Simulation summary

| formula | space group | system | theory | remark | result |
|---|---|---|---|---|---|
| monoclinic AgSi3As5 | P21/c | - | r²SCAN+rVV10 | - | mean atomic volume 22.4 Å³ per atom |
| monoclinic ruthenium carbide (Ru7C) | P21 | - | r2SCAN | - | formation energy 0.20 eV/atom |
| Cu5FeO4 | I-4m2 | - | HSE06 | - | largest atomic magnetic moment 3.79 Bohr magnetons; spontaneous magnetization 0.00 T; ferromagnetic stabilization energy relative to the lowest competing magnetic order -4 meV per magnetic atom |
| monoclinic GeS4 | P21/c | - | r²SCAN+rVV10 | - | mean atomic volume 26.0 Å³ per atom |
| orthorhombic SrFeSi2O6 | Pbcn | - | r²SCAN+U | - | formation energy -2.89 eV/atom |
| monoclinic yttrium thiophosphate (YPS4) | P21/c | - | r²SCAN+rVV10 | - | volumetric mass density 2.65 g cm⁻³; decomposition energy ΔE_d (compound minus competing phases) 90 meV/atom; cohesive energy 4.51 eV/atom |
| orthorhombic platinum iridium bromide (PtIrBr7) | Cmmm | - | r²SCAN+rVV10 | the magnetic order is undecided | largest atomic magnetic moment 0.39 Bohr magnetons; spontaneous magnetization 0.03 T; magnitude of the spin polarization at the Fermi level 52 % |
| orthorhombic bismuth gallium oxide (BiGaO3) | Pcca | - | r²SCAN+rVV10 | - | formation energy -1.74 eV/atom |
| tetragonal magnesium palladium tungsten oxide (MgPdW2O8) | P42/mmc | (1 1 4) surface | r2SCAN | - | E_surf 0.50 J/m2 |
| antifluorite Be2Si | - | - | r2SCAN | - | volumetric mass density 2.07 g cm⁻³; cohesive energy 3.84 eV/atom; D(E_F) 0.122 per eV per atom |
| tetragonal cobalt tin silicide (CoSnSi2) | P4/mmm | - | r2SCAN | - | mean atomic volume 16.5 Å³ per atom |
| Al4GeC2 | R-3m | - | r2SCAN | - | volumetric mass density 3.16 g cm⁻³; cohesive energy 4.68 eV/atom; D(E_F) 0.098 per eV per atom |